Hartree-Fock run on BaTiNb2O8 [C2/m] finished: calculated smallest direct gap = 13.51 eV
PET-OMat-S (machine-learned potential) run on Ru2RhAl3 [Cmmm] finished: lowest optical phonon at the zone centre (negative if imaginary) = 120.8 cm⁻¹
GGA-PBEsol run on tetragonal SrTiO3, +3.6% shear strain between [110] and [001] finished: energy relative to the unstrained cell = 4.755 meV/atom, shear stress = 3.795 GPa
r2SCAN0 run on KPtO6I [P312], +1.5% biaxial strain in the (11-20) plane, other dimensions held finished: calculated band gap = 4.76 eV
GGA-PBEsol run on Hf2N2Se [Immm] finished: static dielectric constant = 26.2
r2SCAN+rVV10 run on TiSn2Se6 [C2/m] finished: formation energy = -0.68 eV/atom
GGA-PBEsol run on Be3Mg2CdSe6 [C2] finished: hole mass (harmonic mean over directions) = 0.393 m_e, shear modulus (Hill average) = 26.09 GPa, Young's modulus (Hill average) = 68.60 GPa, highest zone-centre vibration of the computed cell = 502.8 cm⁻¹, energy of mixing from BeMgSe2 and BeCdSe2 in the P-4m2 structure = -1.477 meV/atom, Poisson's ratio (Hill average) = 0.315
TM run on Ti2V3Ni [R-3m] finished: density of states within about 0.2 eV of the Fermi level = 0.942 states/eV per atom
LAK run on CoSn [P63/mmc] finished: density of states within about 0.2 eV of the Fermi level = 0.834 states/eV per atom, mean Fermi velocity = 3.485 10⁵ m/s
SevenNet-0 (machine-learned potential) run on Mg2Sc6BO [Fm-3m] finished: volume = 19.8 Å³/atom
PET-OMAD-S (machine-learned potential) run on ordered In0.6Ga0.4Sb [I-4m2] finished: shear modulus (Hill average) = 22.42 GPa, Young's modulus (Hill average) = 57.53 GPa, elastic constant C11 = 78.70 GPa, elastic constant C12 = 20.35 GPa, elastic constant C13 = 34.32 GPa, elastic constant C33 = 63.01 GPa
r²SCAN run on ordered Sn0.2Si0.8C [I-4m2] finished: volume = 11.3 Å³/atom